crystal  space group  system  theory  V/N [Å³/atom]
Sn4C3Ge  P3m1, no. 156  uniaxially strained by +2% along [1-100]  rev-vdW-DF2  19.1
Nb3WO8  Cmmm, no. 65  under biaxial strain of +1.5% in the (100) plane  PBEsol  11.8